Calculated properties

NaCl-type strontium monosulfide
functional: r2SCAN+rVV10
lattice vibrational free energy at 50 K: 30 meV/atom
lattice vibrational free energy at 100 K: 26 meV/atom
lattice vibrational free energy at 200 K: 8 meV/atom
lattice vibrational free energy at 298 K: -22 meV/atom
lattice vibrational free energy at 600 K: -156 meV/atom
lattice vibrational free energy at 1000 K: -393 meV/atom

Ca2MgMoO6 (space group P21/c)
functional: r2SCAN
lattice vibrational free energy at 50 K: 67 meV/atom
lattice vibrational free energy at 100 K: 65 meV/atom
lattice vibrational free energy at 200 K: 58 meV/atom
lattice vibrational free energy at 298 K: 42 meV/atom
lattice vibrational free energy at 600 K: -40 meV/atom
lattice vibrational free energy at 1000 K: -206 meV/atom

In1 N4 P1 Zn2 (space group Pmn2<sub>1</sub>, orthorhombic)
functional: r2SCAN
lattice vibrational free energy at 50 K: 81 meV/atom
lattice vibrational free energy at 100 K: 80 meV/atom
lattice vibrational free energy at 200 K: 72 meV/atom
lattice vibrational free energy at 298 K: 57 meV/atom
lattice vibrational free energy at 600 K: -20 meV/atom
lattice vibrational free energy at 1000 K: -175 meV/atom

gallium(II) oxide (space group P4<sub>1</sub>2<sub>1</sub>2, tetragonal)
functional: r2SCAN
lattice vibrational free energy at 50 K: 63 meV/atom
lattice vibrational free energy at 100 K: 61 meV/atom
lattice vibrational free energy at 200 K: 50 meV/atom
lattice vibrational free energy at 298 K: 31 meV/atom
lattice vibrational free energy at 600 K: -63 meV/atom
lattice vibrational free energy at 1000 K: -243 meV/atom

Mn1 O3 Zr1 (space group R3c, rhombohedral)
functional: r2SCAN+U
lattice vibrational free energy at 50 K: 60 meV/atom
lattice vibrational free energy at 100 K: 59 meV/atom
lattice vibrational free energy at 200 K: 49 meV/atom
lattice vibrational free energy at 298 K: 32 meV/atom
lattice vibrational free energy at 600 K: -58 meV/atom
lattice vibrational free energy at 1000 K: -233 meV/atom

Rb2PbTh2Te6 (space group C2/m)
functional: r2SCAN+rVV10
lattice vibrational free energy at 50 K: 13 meV/atom
lattice vibrational free energy at 100 K: 4 meV/atom
lattice vibrational free energy at 200 K: -31 meV/atom
lattice vibrational free energy at 298 K: -78 meV/atom
lattice vibrational free energy at 600 K: -267 meV/atom
lattice vibrational free energy at 1000 K: -577 meV/atom

cobalt digermanide (space group Cmce, orthorhombic)
functional: r2SCAN
lattice vibrational free energy at 50 K: 34 meV/atom
lattice vibrational free energy at 100 K: 31 meV/atom
lattice vibrational free energy at 200 K: 15 meV/atom
lattice vibrational free energy at 298 K: -12 meV/atom
lattice vibrational free energy at 600 K: -136 meV/atom
lattice vibrational free energy at 1000 K: -360 meV/atom

Li2CeMgSe4 (space group P2/m)
functional: r2SCAN
lattice vibrational free energy at 50 K: 27 meV/atom
lattice vibrational free energy at 100 K: 22 meV/atom
lattice vibrational free energy at 200 K: 1 meV/atom
lattice vibrational free energy at 298 K: -32 meV/atom
lattice vibrational free energy at 600 K: -176 meV/atom
lattice vibrational free energy at 1000 K: -426 meV/atom

K2SO4 (space group Pnma)
functional: r2SCAN
lattice vibrational free energy at 50 K: 75 meV/atom
lattice vibrational free energy at 100 K: 72 meV/atom
lattice vibrational free energy at 200 K: 58 meV/atom
lattice vibrational free energy at 298 K: 36 meV/atom
lattice vibrational free energy at 600 K: -66 meV/atom
lattice vibrational free energy at 1000 K: -253 meV/atom

Na2Ag3Cl8 (space group C2/m)
functional: r2SCAN+rVV10
lattice vibrational free energy at 50 K: 24 meV/atom
lattice vibrational free energy at 100 K: 18 meV/atom
lattice vibrational free energy at 200 K: -7 meV/atom
lattice vibrational free energy at 298 K: -43 meV/atom
lattice vibrational free energy at 600 K: -198 meV/atom
lattice vibrational free energy at 1000 K: -464 meV/atom

DyCo(CN)6·4H2O (space group Cmcm)
functional: r2SCAN+rVV10
lattice vibrational free energy at 50 K: 165 meV/atom
lattice vibrational free energy at 100 K: 164 meV/atom
lattice vibrational free energy at 200 K: 156 meV/atom
lattice vibrational free energy at 298 K: 142 meV/atom
lattice vibrational free energy at 600 K: 72 meV/atom
lattice vibrational free energy at 1000 K: -66 meV/atom

α-LAH
functional: r2SCAN
lattice vibrational free energy at 50 K: 144 meV/atom
lattice vibrational free energy at 100 K: 143 meV/atom
lattice vibrational free energy at 200 K: 137 meV/atom
lattice vibrational free energy at 298 K: 127 meV/atom
lattice vibrational free energy at 600 K: 69 meV/atom
lattice vibrational free energy at 1000 K: -50 meV/atom

Sr2TiRuO6 (space group I4/m)
functional: r2SCAN
lattice vibrational free energy at 50 K: 59 meV/atom
lattice vibrational free energy at 100 K: 57 meV/atom
lattice vibrational free energy at 200 K: 47 meV/atom
lattice vibrational free energy at 298 K: 29 meV/atom
lattice vibrational free energy at 600 K: -65 meV/atom
lattice vibrational free energy at 1000 K: -246 meV/atom

B2 IrAl (space group Pm-3m, cubic)
functional: r2SCAN
lattice vibrational free energy at 50 K: 43 meV/atom
lattice vibrational free energy at 100 K: 41 meV/atom
lattice vibrational free energy at 200 K: 27 meV/atom
lattice vibrational free energy at 298 K: 4 meV/atom
lattice vibrational free energy at 600 K: -107 meV/atom
lattice vibrational free energy at 1000 K: -313 meV/atom

Sr3AsP (space group P21/c)
functional: r2SCAN+rVV10
lattice vibrational free energy at 50 K: 23 meV/atom
lattice vibrational free energy at 100 K: 18 meV/atom
lattice vibrational free energy at 200 K: -6 meV/atom
lattice vibrational free energy at 298 K: -42 meV/atom
lattice vibrational free energy at 600 K: -195 meV/atom
lattice vibrational free energy at 1000 K: -458 meV/atom

Ti5AlSb2 (space group I4/mcm)
functional: r2SCAN
lattice vibrational free energy at 50 K: 38 meV/atom
lattice vibrational free energy at 100 K: 36 meV/atom
lattice vibrational free energy at 200 K: 21 meV/atom
lattice vibrational free energy at 298 K: -4 meV/atom
lattice vibrational free energy at 600 K: -122 meV/atom
lattice vibrational free energy at 1000 K: -337 meV/atom

Ag1 Ga1 Mg2 S4 (space group I-42m, tetragonal)
functional: r2SCAN
lattice vibrational free energy at 50 K: 41 meV/atom
lattice vibrational free energy at 100 K: 37 meV/atom
lattice vibrational free energy at 200 K: 21 meV/atom
lattice vibrational free energy at 298 K: -5 meV/atom
lattice vibrational free energy at 600 K: -126 meV/atom
lattice vibrational free energy at 1000 K: -345 meV/atom

B2 Ce1 Cl1 O4 (space group P-1, triclinic)
functional: r2SCAN+U
lattice vibrational free energy at 50 K: 98 meV/atom
lattice vibrational free energy at 100 K: 96 meV/atom
lattice vibrational free energy at 200 K: 87 meV/atom
lattice vibrational free energy at 298 K: 71 meV/atom
lattice vibrational free energy at 600 K: -9 meV/atom
lattice vibrational free energy at 1000 K: -164 meV/atom

L21 CeCu₂In
functional: r2SCAN
lattice vibrational free energy at 50 K: 18 meV/atom
lattice vibrational free energy at 100 K: 12 meV/atom
lattice vibrational free energy at 200 K: -17 meV/atom
lattice vibrational free energy at 298 K: -57 meV/atom
lattice vibrational free energy at 600 K: -224 meV/atom
lattice vibrational free energy at 1000 K: -505 meV/atom

La1 O1 S1 (space group Cmce, orthorhombic)
functional: r2SCAN
lattice vibrational free energy at 50 K: 44 meV/atom
lattice vibrational free energy at 100 K: 41 meV/atom
lattice vibrational free energy at 200 K: 27 meV/atom
lattice vibrational free energy at 298 K: 3 meV/atom
lattice vibrational free energy at 600 K: -110 meV/atom
lattice vibrational free energy at 1000 K: -318 meV/atom

spinel mercury thiochromite
functional: r2SCAN
lattice vibrational free energy at 50 K: 43 meV/atom
lattice vibrational free energy at 100 K: 40 meV/atom
lattice vibrational free energy at 200 K: 25 meV/atom
lattice vibrational free energy at 298 K: 1 meV/atom
lattice vibrational free energy at 600 K: -113 meV/atom
lattice vibrational free energy at 1000 K: -323 meV/atom

BaY2F8 (space group P4/mmm)
functional: r2SCAN
lattice vibrational free energy at 50 K: 45 meV/atom
lattice vibrational free energy at 100 K: 43 meV/atom
lattice vibrational free energy at 200 K: 30 meV/atom
lattice vibrational free energy at 298 K: 8 meV/atom
lattice vibrational free energy at 600 K: -100 meV/atom
lattice vibrational free energy at 1000 K: -301 meV/atom

dysprosium chromate(V) (space group I4<sub>1</sub>22, tetragonal)
functional: r2SCAN+U
lattice vibrational free energy at 50 K: 69 meV/atom
lattice vibrational free energy at 100 K: 67 meV/atom
lattice vibrational free energy at 200 K: 57 meV/atom
lattice vibrational free energy at 298 K: 40 meV/atom
lattice vibrational free energy at 600 K: -49 meV/atom
lattice vibrational free energy at 1000 K: -222 meV/atom

Bi1 Ca1 O3 (space group R3, rhombohedral)
functional: r2SCAN
lattice vibrational free energy at 50 K: 51 meV/atom
lattice vibrational free energy at 100 K: 49 meV/atom
lattice vibrational free energy at 200 K: 37 meV/atom
lattice vibrational free energy at 298 K: 17 meV/atom
lattice vibrational free energy at 600 K: -86 meV/atom
lattice vibrational free energy at 1000 K: -279 meV/atom

orthorhombic FeAlO<sub>3</sub>
functional: r2SCAN+U
lattice vibrational free energy at 50 K: 80 meV/atom
lattice vibrational free energy at 100 K: 79 meV/atom
lattice vibrational free energy at 200 K: 74 meV/atom
lattice vibrational free energy at 298 K: 62 meV/atom
lattice vibrational free energy at 600 K: -6 meV/atom
lattice vibrational free energy at 1000 K: -151 meV/atom

Cr1 Mo1 O6 Sn1 (space group P4<sub>2</sub>nm, tetragonal)
functional: r2SCAN+U
lattice vibrational free energy at 50 K: 75 meV/atom
lattice vibrational free energy at 100 K: 74 meV/atom
lattice vibrational free energy at 200 K: 68 meV/atom
lattice vibrational free energy at 298 K: 55 meV/atom
lattice vibrational free energy at 600 K: -19 meV/atom
lattice vibrational free energy at 1000 K: -171 meV/atom

hexagonal perovskite Ba<sub>3</sub>MgSb<sub>2</sub>O<sub>9</sub>
functional: r2SCAN
lattice vibrational free energy at 50 K: 58 meV/atom
lattice vibrational free energy at 100 K: 56 meV/atom
lattice vibrational free energy at 200 K: 43 meV/atom
lattice vibrational free energy at 298 K: 23 meV/atom
lattice vibrational free energy at 600 K: -77 meV/atom
lattice vibrational free energy at 1000 K: -266 meV/atom

Cu4 Ge2 Hf3 (space group P-62m, hexagonal)
functional: r2SCAN
lattice vibrational free energy at 50 K: 29 meV/atom
lattice vibrational free energy at 100 K: 26 meV/atom
lattice vibrational free energy at 200 K: 6 meV/atom
lattice vibrational free energy at 298 K: -24 meV/atom
lattice vibrational free energy at 600 K: -160 meV/atom
lattice vibrational free energy at 1000 K: -400 meV/atom

In1 Sc2 (space group P6<sub>3</sub>/mmc, hexagonal)
functional: r2SCAN
lattice vibrational free energy at 50 K: 27 meV/atom
lattice vibrational free energy at 100 K: 22 meV/atom
lattice vibrational free energy at 200 K: 1 meV/atom
lattice vibrational free energy at 298 K: -32 meV/atom
lattice vibrational free energy at 600 K: -175 meV/atom
lattice vibrational free energy at 1000 K: -425 meV/atom

C1 Ru3 Sc1 (space group Pm-3m, cubic)
functional: r2SCAN
lattice vibrational free energy at 50 K: 50 meV/atom
lattice vibrational free energy at 100 K: 48 meV/atom
lattice vibrational free energy at 200 K: 35 meV/atom
lattice vibrational free energy at 298 K: 14 meV/atom
lattice vibrational free energy at 600 K: -92 meV/atom
lattice vibrational free energy at 1000 K: -290 meV/atom

alpha-zinc pyrovanadate (space group C2/c, monoclinic)
functional: r2SCAN
lattice vibrational free energy at 50 K: 71 meV/atom
lattice vibrational free energy at 100 K: 69 meV/atom
lattice vibrational free energy at 200 K: 58 meV/atom
lattice vibrational free energy at 298 K: 41 meV/atom
lattice vibrational free energy at 600 K: -49 meV/atom
lattice vibrational free energy at 1000 K: -223 meV/atom

Ba3 O7 Ta2 (space group I4/mmm, tetragonal)
functional: r2SCAN
lattice vibrational free energy at 50 K: 52 meV/atom
lattice vibrational free energy at 100 K: 50 meV/atom
lattice vibrational free energy at 200 K: 37 meV/atom
lattice vibrational free energy at 298 K: 15 meV/atom
lattice vibrational free energy at 600 K: -89 meV/atom
lattice vibrational free energy at 1000 K: -285 meV/atom